DFT results

PBEsol on HSE06 geometries run on ordered Hf₀.₅Zr₀.₅O₂ in Pc, silicon–scandium complex (Si_{Hf}–Sc_{Hf}), polar orthorhombic phase, Hf and Zr in alternate (001) planes, charge 0, spin 1/2, about C1 symmetry, nucleus: Zr with 7 O at 2.04 to 2.34 Å, 3.53 Å from the atom with the most spin (remark: a lower, rearranged state exists; the isotropic part lacks core polarization) finished: ⁹¹Zr dipolar hyperfine term T (A∥ = a_iso + 2T) = -0.23 MHz
HSE06 run on baddeleyite (ZrO₂), lanthanum–chlorine complex (La_{Zr}–Cl_{O}), charge -1, spin 1/2, on the O site with 3 Zr at a mean 2.09 Å, about C1 symmetry, nucleus: Zr with 7 O at 2.05 to 2.28 Å, 5.57 Å from the atom with the most spin (remark: hardly checked against measurements for such a metal; the orbital term is left out, and may be large; the isotropic part lacks core polarization) finished: ⁹¹Zr dipolar hyperfine term T (A∥ = a_iso + 2T) = 0.29 MHz